DFT results

LiMnAsO4 (space group Cmcm), element: Li by r2SCAN+U -> E_hull after complete Li extraction 4 meV atom⁻¹
LiCuVF7 (space group C2), element: Li by r2SCAN+U -> E_hull after complete Li extraction 107 meV atom⁻¹
LiMnSi2O6 (space group C2/c), element: Li by r2SCAN+U -> E_hull after complete Li extraction 91 meV atom⁻¹
LiCo2O4 (space group Imma), element: Li by r2SCAN+U -> E_hull after complete Li extraction 242 meV atom⁻¹
LiFeO(SO4) (space group Pnma), element: Li by r2SCAN+U -> E_hull after complete Li extraction 173 meV atom⁻¹
LiMnGaF7 (space group Cc), element: Li by r2SCAN+U -> E_hull after complete Li extraction 98 meV atom⁻¹
LiFeSi2O6 (space group P21/c), element: Li by r2SCAN+U -> E_hull after complete Li extraction 153 meV atom⁻¹
Li2Fe2(SO4)2F3 (space group P1), element: Li by r2SCAN+U -> E_hull after complete Li extraction 114 meV atom⁻¹
LiV(PO4)F2 (space group P-1), element: Li by r2SCAN+U -> E_hull after complete Li extraction 46 meV atom⁻¹
Li3Co2(PO4)(P2O7) (space group P1), element: Li by r2SCAN+U -> E_hull after complete Li extraction 89 meV atom⁻¹
LiCrMo2O8 (space group P2), element: Li by r2SCAN+U -> E_hull after complete Li extraction 81 meV atom⁻¹
LiAl3Cr2O8 (space group Imm2), element: Li by r2SCAN+U -> E_hull after complete Li extraction 142 meV atom⁻¹